First-principles data

According to DFT-r2SCAN, tetragonal hafnium osmium antimonide Hf₃Os₂Sb₂ [#139] has a V/N of 21.6 Å^3/atom. According to DFT-r2SCAN, rhombohedral Lu-Ta-Re-Os compound LuTa₃ReOs₃ [#166] has a V/N of 16.4 Å^3/atom.